Calculated properties

crystal, symmetry, method, formation energy [eV/atom]
MnPdTe4, C2/m, r2SCAN+rVV10, -0.4
Pd5Au7, #12, r²SCAN, -0.1
TlAg2AsO4, I-42m, r²SCAN, -0.9
Ca2AgCuF8, P-1, r2SCAN+U, -2.9